Simulation summary

With r2SCAN meta-GGA, we obtain for a ZnHf₂C(10-10) slab in P6₃/mmc (5.6 Å film) a mean distance to the nearest neighbour of 2.276 Å, a distance between the film's outermost nuclei of 4.923 Å and a shortest distance between two atoms of 2.181 Å.
With HSE03, we obtain for 1T-PdSe₂ a calculated band gap of 0.0 eV. In the lab, PdSe2 (Pbca) shows a band gap of 0.4 eV (thermal gap).
Calculations on the (001) surface of RaCrS2 in P4/nmm (9.1 Å film) with DFT (PBEsol) yield a surface energy of 0.3 J/m2.
Calculations on the (100) surface of CaAu2GaAl in P4/nmm (4.3 Å film) with r2SCAN meta-GGA yield a calculated band gap of 0.0 eV.
With DFT (PBEsol), we obtain for a two-dimensional (2D) nanosheet of ReMo₃TaS₁₀ an electron affinity of 4.6 eV.
Calculations on Ru5Ir2Ni3 in P3m1 with MACE-MPA-0 (machine-learned potential) yield an elastic constant C44 of 125.7 GPa and a Poisson's ratio (Hill average) of 0.275.
Calculations on Rh₅Ti in Cmmm with BLYP (remark: doubtful: it includes the strain energy of another functional's geometry) yield an energy of formation of -0.4 eV/atom.
With MACE-MPA-0+D3(BJ) (machine-learned potential), we obtain for a two-dimensional (2D) nanosheet of NbSe₂IBr in P-1 (2 layers) a cleavage energy of 0.4 J/m2.
With SCAN+rVV10, we obtain for the (101) surface of Ti2Ge in I4/mcm (3.9 Å film) a density of states within about 0.2 eV of the Fermi level of 1.266 states/eV per atom.
Calculations on a NiCoTaSi₃(11-20) slab in R3m (5.8 Å film) with MACE-MPA-0 (machine-learned potential) yield a surface energy of 1.8 J/m2.
With HSE06 hybrid DFT, we obtain for Se substituting for Sc in rock-salt ScN in Fm-3m (1 in 27) a substitution energy of 8.7 eV.
Calculations on a neutral Sn monovacancy (VSn) in SnIrCa in P31m (27-atom cell, from the pure elements) with r2SCAN meta-GGA yield a defect formation energy of 2.5 eV.
With HSE06 hybrid DFT, we obtain for a neutral Cu-on-Mn antisite defect (CuMn) in MnCu₃LiSe₄ in P-43m (36-atom cell) a net spin moment of the cell of 6.026 μB and a largest spin moment on one atom of 3.819 μB.
With DFT-LDA, we obtain for a CoSc₂SiGe(010) slab in C2/m (5.9 Å film) a work function of 4.1 eV.
With PET-MAD-S 1.6 (machine-learned potential), we obtain for Sc4PtCu2Al in R-3m an elastic constant C44 of 40.54 GPa, a Poisson's ratio (Hill average) of 0.291, a longitudinal speed of sound in a polycrystal of 4.877 km/s, a transverse speed of sound in a polycrystal of 2.647 km/s and an elastic Debye temperature of 336.6 K.
Calculations on Pb incorporated on the Al sublattice (PbAl) in langasite-type Ca₃Al₃Si₂NbO₁₄ (1 in 6) with GW (G₀W₀@r2SCAN) (remark: doubtful) yield a calculated widest gap near the Fermi level of 2.417 eV.
Calculations on a FeNi₃(0001) slab in P6₃/mmc (6.0 Å film) with HSE06 hybrid DFT yield a calculated band gap of 0.0 eV.
With vdW-DF2, we obtain for an In₂GeSTe₂(110) slab in I4mm (11.8 Å film) (remark: doubtful) a density of states within about 0.2 eV of the Fermi level of 0.303 states/eV per atom.
With HSE06 hybrid DFT, we obtain for Ge substituting for Si in Ir3NiSi2 in P-4m2 (1 in 8) a substitution energy of 1.3 eV.
Calculations on Sc₄PS₄ in I4/m with HSEsol yield a density of states within about 0.2 eV of the Fermi level of 0.234 states/eV per atom.
Calculations on MgCa₃C₆ in Pm with GLLB-SC yield a hole mass (harmonic mean over directions) of 1.405 m_e.
Calculations on a LaCsTe₂(11-20) slab in R-3m (11.7 Å film) with HSE06 hybrid DFT yield a calculated band gap of 2.0 eV.
With HISS, we obtain for a neutral I monovacancy (VI) in Bi₂PrO₄I in P4/mmm (32-atom cell) a net spin moment of the cell of 8.01 μB and a largest spin moment on one atom of 1.925 μB.
With HSE06 hybrid DFT, we obtain for W₃Ta₄ in Cm (remark: doubtful: it includes the strain energy of another functional's geometry) an energy of formation of -0.1 eV/atom.